Crystal; System; Functional; Remark; Vacuum potential energy step change from the unmodified surface, relative to the deep-slab potential [eV]
originally bare (0001) face of alpha-Al2O3 after uptake of 10.2 HBr molecules per square nanometer; surface unit cell of 1.37 nm²; rev-vdW-DF2//r²SCAN+rVV10; a rebuilt layer, which a real surface needn't reach; 2.50
β-Si3N4(0001) with 6.0 NH2 and 6.0 NH per nm², after adsorbing 0.7 HCl per nm²; 1.50 nm² cell; r²SCAN+rVV10; -; 0.84
(101) face of low cristobalite (SiO2), starting from 4.9 F nm⁻², following replacement of 3.7 O nm⁻² at a ratio of 2 F per O; surface unit cell of 1.63 nm²; RPBE//r²SCAN+rVV10; -; 0.12
initially bare anatase TiO2(101), after replacing 7.8 O per nm² by S; 1.16 nm² cell; RPBE//r²SCAN+rVV10; -; 0.85
amorphous HfO2 with 6.7 OH per nm², after replacing 3.3 OH per nm² by Cl; 1.20 nm² cell; RPBE//r²SCAN+rVV10; "a rebuilt layer, which a real surface needn't reach; one patch of a glass that a learned potential made"; 1.41
fluorinated (0001) surface of wurtzite ZnO (initial bridging F coverage 5.6 nm⁻²) at an adsorbed HF coverage of 3.7 nm⁻²; surface unit cell of 1.08 nm²; r²SCAN+rVV10; "a rebuilt layer, which a real surface needn't reach; the polar slab has an unscreened field"; -0.95
hydroxylated β-Ga2O3(010) surface (5.8 terminal OH nm⁻², 5.8 bridging OH nm⁻²) after substitution of Cl for 0.7 OH nm⁻²; surface unit cell of 1.37 nm²; rev-vdW-DF2//r²SCAN+rVV10; -; 0.31
Cl-saturated Si(111) (one Cl bonded to each top Si atom) after 1.7 Cl per nm² has been adsorbed; surface unit cell of 1.15 nm²; rev-vdW-DF2//r²SCAN+rVV10; "a rebuilt layer, which a real surface needn't reach; r2SCAN+rVV10 missed its lab check on level shifts"; 0.17
AlN(0001) with 4.0 × 10¹⁴ HF/cm² adsorbed on an initial termination of 75% Al–NH2 and 25% Al–NH3; surface unit cell of 1.00 nm²; rev-vdW-DF2//r²SCAN+rVV10; the polar slab has an unscreened field; 0.55
fluorinated bixbyite In2O3(111), with 3.4 bridging F per nm², after replacing 1.1 O per nm² by 2 F each; surface unit cell of 1.78 nm²; RPBE//r²SCAN+rVV10; -; 0.03
initially clean monoclinic ZrO2(-111) with 10.5 HCl per nm² adsorbed; surface unit cell of 1.33 nm²; r²SCAN+rVV10; a rebuilt layer, which a real surface needn't reach; 0.62
Si0.5Ge0.5(100), with OH on each dimer's Si and H on its Ge, on alternate sides of the row, after replacing 1.6 OH per nm² by Cl; 1.23 nm² cell; rev-vdW-DF2//r²SCAN+rVV10; "one random arrangement of the alloy; r2SCAN+rVV10 missed its lab check on level shifts"; 0.39